DFT results

Within HSE06+D3(BJ), Pb on the Sb site (next to 6 Se) in triclinic ScSbSe$_2$Te [P1] (1 out of 6) is found to have a theoretical largest energy gap near the Fermi level of 0.282 eV and a theoretical energy gap between occupied and unoccupied states of 0.000 eV. Within HSE06, monoclinic Li$_2$HgSnS$_3$Te [Cm] is found to have an electron band mass of 0.20 m0.